zinc-blende BePo (F-43m) | r2SCAN | m_e* 0.36 m_0
jeremejevite Al6(BO3)5F3 | r2SCAN | m_e* 0.63 m_0